First-principles data

(110)-oriented orthorhombic Hf2VFeAl2 surface [Cmcm, orthorhombic] / r²SCAN / surface energy: 1.93 J/m2
monoclinic Hf3ZrN [Cm, monoclinic], B_i defect / r²SCAN / binding energy of one added B atom: 0.60 eV / volume that one added B atom takes up: 7.1 Å³ / change of the cell's net moment with one B atom added: 0.00 μB